Computed values

- MgCl2 (P-3m1): DFT-PBE crystallographic density Dx 1.99 g/cm^3, E_coh per atom 3.36 eV atom⁻¹ [experimental value: MgCl2 (R-3m): density 2.3 g/cm³ (298 K), cohesive energy 246.88 kcal/mol (single crystal, atomization enthalpy at 298.15 K)]